Simulation summary

1. Si_C near the interface of SiO2 on polar 4H-SiC faces, structure model 3, 5.8 Å into the 4H-SiC from interface 2, the C face, (000-1), of 4H-SiC against SiO2, at a site bonded to 4 Si: hybrid DFT (HSE06) (remark: one site in one model; this method missed its lab check) E_opt(+1 → 0) above EV of 4H-SiC 0.70 eV, ionic relaxation energy in charge state 0 after a vertical transition from charge state +1 0.37 eV, E_opt(0 → +1) above EV of 4H-SiC 0.03 eV, ionic relaxation energy in charge state +1 after a vertical transition from charge state 0 0.29 eV, 1D configuration coordinate offset ΔQ, charge states +1/0 1.0 amu^½ Å
2. Ag segregated at the Σ7 (321)[-111] symmetric tilt grain boundary in fcc Rh, one solute atom per 0.81 nm²: RPBE (remark: the same calculation in r2SCAN missed its lab check) E_seg at the most favorable segregation site, relative to a substitutional site in bulk Rh (negative if bound) -0.29 eV
3. sp²-bonded amorphous phase of BN, reaction B-N + H2S → B-SH + H-N of one molecule with one B-N bond, at one 1.48 Å bond picked for a low transition state and for a low product, with the attacked B bonded to 3 N, and the leaving N to 3 B at angles of 102° and 143° to the bond: r2SCAN+rVV10 (remark: this method missed its lab check on reaction energies; the glass is a bond-switching model; other bonds change too) reaction energy ΔE referenced to the isolated molecule and the bare glass, negative if favorable -2.03 eV
4. amorphous Cu50Zr50 with one Cu atom replaced by Ga, mean over sites: RPBE on r2SCAN geometries (remark: not checked against measurements; a learned potential made the glass) E_sub with μ_Ga and μ_Cu set to the bulk elements -0.69 eV
5. β-gallium(III) oxide in C2/m, #12, defect pair of a vacancy on the gallium sublattice and zirconium incorporated on the gallium sublattice, on the Ga site with 4 O neighbours at a mean 1.84 Å and the Ga site with 4 O neighbours at a mean 1.84 Å, net spin 1 μB at charge -1 and 0 μB at charge -2, in a metastable form at charge -1: DD-r2SCAN (remark: it has rearranged away from the named sites; one charge is never the lowest (negative U); such values missed their lab check) vertical luminescence energy for conduction-band electron capture, initial defect charge -1 1.79 eV, optical ionization energy (vertical) for electron detrapping from charge -2 4.61 eV
6. monoclinic hafnia in P21/c, #14, defect pair of a hydrogen interstitial and calcium incorporated on the hafnium sublattice, charge -1: DFT (r2SCAN) net Bader charge of one hafnium atom located 3.1 Å from the centre of the defect 2.66 e, net Bader charge of one oxygen atom located 3.1 Å from the centre of the defect -1.35 e, O Bader charge averaged over 2 atoms of the type with the lower signed value among 2 types 3.2 Å from the defect center -1.35 e, Bader charge of one O atom 3.2 Å from the defect center (higher value of the 2 types at that distance) -1.30 e, net Bader charge of one hafnium atom located 3.3 Å from the centre of the defect 2.63 e, net Bader charge of one oxygen atom located 3.5 Å from the centre of the defect -1.36 e
7. Ge (germanium), defect pair of tin on a lattice site and nitrogen on a lattice site, in its lowest form at each charge: DFT (r2SCAN) relaxation volume of the defect with charge +1, electron chemical potential at the VBM -13.3 Å^3, V_rel (q = +1, EF = CBM) -5.9 Å^3, linear strain dependence of the formation energy under in-plane biaxial tension on (001), defect charge +1, Fermi level pinned at the valence band edge 78 meV/%, strain derivative of the defect formation energy for uniaxial stress along [110] (tensile strain positive), charge state +1, EF at the VBM, minimum over defect orientations 36 meV/%, max ∂E_form/∂ε for [110] uniaxial stress, tension positive, maximum taken over orientations, charge state q = +1, εF = VBM 40 meV/%
8. CoCp2 adsorbed on θ-TaN(0001), with a full layer of NH in the places of the next N, coverage 1.12 per nm², intact: r2SCAN+rVV10 (remark: not checked against measurements; the program warned about an electronic state; an idealized termination) E_ads (negative for stable adsorption) -0.64 eV
9. In-Zn-O in the amorphous phase (In:Zn at. ratio 2:1), 11 O atoms (those within 4 Å of the defect) at an O vacancy (charge +2; the missing O was bonded to 3 In; nearest metals In at 2.0 Å, In at 2.5 Å, In at 3.4 Å, In at 3.5 Å and In at 3.7 Å): DFT (r2SCAN) (remark: not checked against measurements; a learned potential made the glass; without the cell's charged background, about 0.2 eV higher per unit of positive charge) average O 1s XPS binding-energy shift (initial-state approximation, referenced to the same atoms without the defect) 0.07 eV
10. fluorinated α-Al2O3(1-102) slab with 8.2 terminal plus 8.2 bridging F/nm², surface F atom (bonded to Al, and to Hf of the adsorbate; 0.1 Å below the adsorbate-free surface's top heavy atom; F-Al 1.75 Å, F-adsorbate Hf 2.12 Å) beside reacted HfCl4 (split into Cl3Hf (on F) and Cl (on Al)), coverage 0.82 per nm²: PBEsol ΔSCF on r2SCAN+rVV10 geometries (remark: its lab check passed, but had no case like this; the surface is metastable, as it has a lower form; other products may be lower) EB(F 1s) (adsorbate-free surface E_vac = 0, calibrated to one experimental line) 695.59 eV
11. Sr-doped tetragonal (P42/nmc) HfO2 with Sr on 6.25% of cation sites and compensating vacancies on 3.12% of O sites, clamped to the polar phase's (111) plane at 0% biaxial strain, in its own lowest orientation, one quasi-random Hf30Sr2O62 cell: HSE06 on r2SCAN+rVV10 geometries (remark: not checked against measurements; the tetragonal cell is distorted, and is tetragonal only on average) E_HOMO − E_HOMO(polar Pca2_1 film), anion-aligned -0.05 eV, ΔEC relative to the polar Pca21 film (aligned at the anions) 0.64 eV
12. La_Sr-doped cubic SrTiO3 (Pm-3m) at 6.25% Sr-site occupancy (1.0×10^21 cm^-3), periodic array of neutral dopants, at the undoped r2SCAN lattice, no spin-orbit coupling: LAK on r2SCAN geometries (remark: the same calculation in HSE06 missed its lab check; forms that distort the whole host were lower) electron effective mass from the plasma frequency (undoped host, rigid bands, same n) 0.769 m_0, ħω_p (unscreened, undoped host in the RBA, equal electron density) 1.37 eV
13. formation of SiH2N(CH3)2* and H* from SiH3N(CH3)2* on the Ni/Si-terminated NiSi(111) slab with Ni preadsorbed at an areal density of 7.8 nm⁻², 1.16 nm² cell: optB88-vdW//rev-vdW-DF2 (remark: the same calculation in rev-vdW-DF2 missed its lab check on clean surfaces' barriers) ETS relative to the gas-phase reactant -2.22 eV
14. (0001) face of beta-Si3N4 carrying 6.0 NH2 and 6.0 NH groups per square nanometer, etch step (*N)2SnF2 + HF(g) → (*N)SnF3···*NH (HF adding across the Sn-N back bond; once the site has reacted with 1 HF; Sn in place of the reacting Si atom; the site also has a dative bond to *NH2), 1.50 nm² cell: transition-state theory on r2SCAN+rVV10 (remark: this method missed its lab check on barriers) log10 reaction rate (s⁻¹ per free site, from gas, 1 Torr, 600 °C) 4.8, base-10 logarithm of the first-order rate constant in s⁻¹ for reaction of the adsorbed reactant at 25 °C 5.8, base-10 logarithm of the first-order rate constant in s⁻¹ for reaction of the adsorbed reactant at 250 °C 8.6, base-10 logarithm of the first-order rate constant in s⁻¹ for reaction of the adsorbed reactant at 600 °C 10.2
15. Zn_6 cluster supported on a MoS2 monolayer, unreacted with the surface: r2SCAN+rVV10 (remark: this method missed its lab check; a larger cell may hold a lower, longer shape) energy difference between heaped or upright and flat-lying structures (former minus latter) 0.33 eV
16. single W adatom at a triangular-microfacet step edge (B step) on the (0001) face of Re: transition-state theory on PBEsol with r2SCAN+rVV10's prefactor (remark: the same calculation in r2SCAN+rVV10 missed its lab check on barriers) rate constant k(25 °C) per path for descent of the step by hopping 8.7e-17 s⁻¹, rate constant k(100 °C) per path for descent of the step by hopping 4.7e-11 s⁻¹, rate constant k(250 °C) per path for descent of the step by hopping 0.00016 s⁻¹, rate constant k(400 °C) per path for descent of the step by hopping 0.67 s⁻¹